Calculated properties

crystal & symmetry & method & formation energy [eV/atom] \\
\hline
tetragonal B1 Li1 O4 Si1 & I$\bar{4}$, tetragonal & r²SCAN & -2.77 \\